DFT results

Q: What does PBE give for rock-salt HfC (Fm-3m) (at 5 GPa)?
A: The calculated VBM–CBM gap is 0.0 eV.

Q: What does PBE+SOC give for an ultrathin sheet of TiSTe (+3% biaxial strain in its plane) (remark: doubtful)?
A: The ionization potential is 5.0 eV.